DFT results

Calculations on Ir substituting for Si in SrSiO3 (space group Pm-3m) (12.5% Ir) with LDA yield a net spin magnetisation per cell of 0.998 Bohr magnetons and a largest atomic spin magnetic moment of 0.493 Bohr magnetons.
Calculations on Re substituting for Se (site 1 of 2) in epsilon-InSe (space group P-6m2) (1 in 16) with r2SCAN yield a net spin magnetisation per cell of 3 Bohr magnetons and a largest atomic spin magnetic moment of 2.527 Bohr magnetons.